First-principles data

HoAu2 [I4/mmm] / OFR2 / a 3.673 angstrom / c lattice constant 8.894 angstrom [measured: a = 3.676, c = 8.934 Å (CaC2 type)]